DFT results

r²SCAN predicts that Mn2C (Pbcn) has a partial DOS of Mn 3d states at E<sub>F</sub> per eV and Mn atom of 0.63 and a partial DOS of C 2p states at E<sub>F</sub> per eV and C atom of 0.13.
r²SCAN gives CaIrGaSn (No. 38) a partial DOS of Ca 3d states at E<sub>F</sub> per eV and Ca atom of 0.26, a partial DOS of Ir 5d states at E<sub>F</sub> per eV and Ir atom of 0.40, a partial DOS of Ga 4s states at E<sub>F</sub> per eV and Ga atom of 0.037, a partial DOS of Ga 4p states at E<sub>F</sub> per eV and Ga atom of 0.32, a partial DOS of Sn 5s states at E<sub>F</sub> per eV and Sn atom of 0.030 and a partial DOS of Sn 5p states at E<sub>F</sub> per eV and Sn atom of 0.37.
r²SCAN gives CaMg<sub>3</sub>Pd (No. 62) a partial DOS of Ca 3d states at E<sub>F</sub> per eV and Ca atom of 0.61 and a partial DOS of Pd 4d states at E<sub>F</sub> per eV and Pd atom of 0.11.
r²SCAN+rVV10 gives La<sub>4</sub>GaSbN (No. 63) a partial DOS of N 2p states at E<sub>F</sub> per eV and N atom of 0.063.
r²SCAN predicts that LaPt2P2 (P4/nmm) has a partial DOS of La 5d states at E<sub>F</sub> per eV and La atom of 0.21, a partial DOS of La 4f states at E<sub>F</sub> per eV and La atom of 0.063, a partial DOS of Pt 5d states at E<sub>F</sub> per eV and Pt atom of 0.23 and a partial DOS of P 3p states at E<sub>F</sub> per eV and P atom of 0.22.
r²SCAN predicts that V13Mn3 (Amm2) has a partial DOS of V 3d states at E<sub>F</sub> per eV and V atom of 0.83 and a partial DOS of Mn 3d states at E<sub>F</sub> per eV and Mn atom of 0.62.
r²SCAN gives CaIn<sub>3</sub> (No. 194) a partial DOS of Ca 3d states at E<sub>F</sub> per eV and Ca atom of 0.32, a partial DOS of In 5s states at E<sub>F</sub> per eV and In atom of 0.077 and a partial DOS of In 5p states at E<sub>F</sub> per eV and In atom of 0.30.
r²SCAN gives La2PdCu5 (Cmcm) a partial DOS of La 5d states at E<sub>F</sub> per eV and La atom of 0.93, a partial DOS of La 4f states at E<sub>F</sub> per eV and La atom of 0.11, a partial DOS of Pd 4d states at E<sub>F</sub> per eV and Pd atom of 0.14 and a partial DOS of Cu 3d states at E<sub>F</sub> per eV and Cu atom of 0.081.